Simulation summary

La_{Hf}-Nb_{Hf} in baddeleyite-type hafnium dioxide (charge -1, spin 1/2, about C1 symmetry, nucleus: Hf with 7 O at 2.04 to 2.25 Å, 3.51 Å from the atom with the most spin) was studied in HSE06 hybrid DFT (remark: hardly checked against measurements for such a metal; the isotropic part lacks core polarization), where its isotropic ¹⁷⁷Hf hyperfine coupling a equals 6.34 MHz and its axial ¹⁷⁷Hf hyperfine coupling b (A∥ = a + 2b) equals 0.26 MHz.